We ran r2SCAN meta-GGA on Pd2Al3 (P-3m1) (D513, tensile strain along [2-1-10], remaining stresses relaxed) (remark: past the first instability in r2SCAN) and found that its transverse strain (along [01-10], at 15% tensile strain) is -3.1 %, its transverse strain (along [01-10], at 17.5% tensile strain) is -3.3 %, its transverse strain (along [01-10], at 20% tensile strain) is -3.6 %, its transverse strain (along [01-10], at 22.5% tensile strain) is -3.9 %, its transverse strain (along [01-10], at 25% tensile strain) is -4.0 % and its transverse strain (along [01-10], at 27.5% tensile strain) is -4.1 %.

We ran r2SCAN meta-GGA on a Ga atom (bonded to 5 O; 3.84 Å from the defect) at an O vacancy (charge +2; the missing O was bonded to 1 In and 2 Ga; nearest metals Ga at 2.1 Å, Ga at 2.3 Å, In at 3.2 Å, In at 3.4 Å and Ga at 3.5 Å) in amorphous In-Ga-Zn oxide (In:Ga:Zn = 1:2:1) (remark: not checked against measurements; a learned potential made the glass; the structure isn't a minimum in HSE06; includes a lasting rearrangement of the glass; without the cell's charged background, about 0.2 eV higher per unit of positive charge; with the core hole its sign may differ) and found that its initial-state Ga 1s binding-energy shift (relative to its element's mean in the defect-free film) is -0.27 eV and its initial-state Ga 1s binding-energy shift (relative to the same atom without the defect) is 0.21 eV.